Simulation summary

According to rev-vdW-DF2//r2SCAN+rVV10, an inhibitor layer of (dimethylamino)trimethylsilane (bound by SiMe3(NMe2) + H* → SiC3H9* + C2H7N) on hydroxylated monoclinic HfO2(-111), with 2.3 terminal OH and 2.3 bridging OH per nm² (1.31 nm² cell) (remark: r2SCAN+rVV10 missed its lab check on layers' densities and losses) has a saturation coverage (until sites run out or further molecules gain over 0.5 eV less than the first) of 3.1 molecules per nm². At the rev-vdW-DF2//r2SCAN+rVV10 level, an inhibitor layer of pinacolborane (bound by HBpin → BC6H12O2* + ½ H2) on W (110), bare (A = 1.48 nm² per cell) (remark: r2SCAN+rVV10 missed its lab check on layers' densities and losses) shows a saturation coverage (until sites run out or further molecules gain over 1.6 eV less than the first) of 2.7 molecules per nm².